DFT results

parallel-stacked heterobilayer of SnSe2 on HfSe2 switched from AbC AbC to AbC BcA by interlayer sliding, stacking listed bottom to top, anions in uppercase, layers strained to a common in-plane lattice constant by HSE06-D3(BJ) on r2SCAN+rVV10 geometries (remark: not checked against measurements) → change in the electrostatic potential step (vacuum above minus below) -35.6 mV, switchable 2D polarization (half the magnitude of the change in the vertical dipole per area) 0.158 pC/m